Computed values

At the PBE0-D3(BJ)//ωB97X-D3(BJ) level, the gas-phase DEA pathway of Ti(NH2)2 with Ti(NH2)⁻ as the ionic fragment and NH2 as the neutral fragment (remark: not checked against measurements) shows a thermochemical threshold at 0 K of 3.37 eV.

According to ωB97M-V//ωB97X-D3(BJ), the gas-phase dissociative electron attachment e⁻ + C3F3 → CF2⁻ + C2F (parent molecule: trifluoropropargyl radical) (remark: not checked against measurements) has a thermochemical threshold at 0 K of 3.76 eV.